Calculated properties

crystal, space group, system, theory, remark, "activation energy for interstitial diffusion at equilibrium under Ti-rich conditions, referenced to the most stable site [eV]", "activation energy for interstitial diffusion at equilibrium under N-rich conditions, referenced to the most stable site [eV]"
tetragonal NTi2, P42/mnm, "Co in solid solution, chemical potentials bounded by the elemental phases or spontaneous vacancy formation, competing compounds not considered", RPBE on r²SCAN geometries, not checked against measurements, 1.41, 2.64